Calculated properties

cubic AgMg2Zn in No. 225, under 8 GPa by PET-OMAD-S (machine-learned potential) -> atomic volume 15.7 Å³/atom
Zr2InN2 in I4/mmm, at 2 GPa by LDA -> atomic volume 15.5 Å³/atom
orthorhombic C4GeSi3 in No. 25 by rev-vdW-DF2 -> atomic volume 11.4 Å³/atom
SnGe2SiO8 in P-1 by rigid-ion Morse (force field) -> atomic volume 9.7 Å³/atom
In2AlAs2Sb in Imm2 by PET-OMat-S (machine-learned potential) -> atomic volume 29.7 Å³/atom
orthorhombic InN4Sc2Y in No. 25, +0.8% (001) biaxial strain by PBEsol -> atomic volume 12.6 Å³/atom
orthorhombic AsNbPTa in No. 44, +1% (001) biaxial strain by PET-MAD-S 1.6 (machine-learned potential) -> atomic volume 16.8 Å³/atom
monoclinic AsB6N5 in No. 8 by rev-vdW-DF2 -> atomic volume 11.5 Å³/atom